| Compound | Space group | Case | Functional | Remark | Result |
|---|---|---|---|---|---|
| interstitial H in amorphous InGaZnO4 (cooled at 3 K/ps) | - | mean over O sites bonded to 3 In + 1 Zn | r2SCAN | a learned potential made the glass; not checked against measurements | ΔE relative to the O-site average, q = +1 0.04 eV |
| alpha-quartz SiO2 | P3221 | interstitial F next to interstitial H, charge -1, spin 1/2, about C1 symmetry, nucleus: Si with 4 O at 1.66 to 1.72 Å and 1 F at 1.70 Å, 2.18 Å from the atom with the most spin | DD-PBE0 on HSE06 geometries | this charge is never the stable one; the isotropic part lacks core polarization | isotropic hyperfine constant a(²⁹Si) 18.6 MHz; axial component b of the ²⁹Si hyperfine tensor (A∥ = a + 2b) -0.95 MHz |